Computed values

At the r2SCAN+rVV10 level, a surface O atom (bonded to 3 Ru, and to Ti of the adsorbate; 0.4 Å above the adsorbate-free surface's top heavy atom; one of 2 alike) beside the adsorbed product of the step TiCl4 → TiCl3* + Cl* on (2×2)-O/Ru(0001) (0.25 ML, hcp hollow) (adsorbed at a surface density of 0.99 × 10¹⁴ per cm²) (remark: the product may have lower forms) shows a min. O-Ru bond distance of 2.17 Å, a length of the longest oxygen–ruthenium bond of 2.22 Å and a surface–adsorbate O–Ti bond length of 1.83 Å.